## SrBiInCl6 (#163)
r2SCAN+rVV10 results
energy above the convex hull: 109 meV atom⁻¹
E_coh per atom: 3.37 eV atom⁻¹
D_calc: 3.50 g/cm³
heat of formation with spin-orbit effects included: -1.649 eV atom⁻¹

## UPu4O10 (#87)
r2SCAN+U results
calculated energy gap: 0.30 eV

## RhPd3As2 (Ibam)
r²SCAN results
mean atomic volume: 15.8 Å^3/atom

## BaRu2BP (#107)
r²SCAN results
Fermi-level DOS projected onto Ba 5d orbitals (per eV per Ba atom): 0.23
Fermi-level DOS projected onto Ru 4d orbitals (per eV per Ru atom): 0.26
Fermi-level DOS projected onto B 2p orbitals (per eV per B atom): 0.080
Fermi-level DOS projected onto P 3p orbitals (per eV per P atom): 0.091